DFT results

Compound, Symmetry, Method, Remark, Result, experiment
Al4GaNPAs3, "Cm, monoclinic", GW (G0W0@HSE06), -, calculated energy band gap 1.7 eV, -
Zn2SeTe, P3m1, TPSSh, -, calculated energy band gap 1.4 eV, "ZnSe0.5Te0.5 (alloy, F-43m): band gap = 2.3 eV"
SrBaTi2N4, "P4mm, tetragonal", rSCAN, -, calculated minimum direct energy gap 1.201 eV, -
Rb2MgSiS4, "I-42m, tetragonal", r2SCAN, -, lowest ω_opt(Γ) (< 0 if imaginary) 54.18 cm-1, -
AgAl4, C2/m, rVV10, -, volume per atom 17 A^3/atom, -
CaZnSi, "P6_3/mmc, hexagonal", LDA, -, enthalpy of formation -0.5 eV atom⁻¹, -
Er2Ni2Sn, "Immm, orthorhombic", HSE06, not the ground state, calculated energy band gap 0.0 eV, -
SrRhAs, "P6_3/mmc, hexagonal", r2SCAN, -, enthalpy of formation -0.9 eV atom⁻¹, -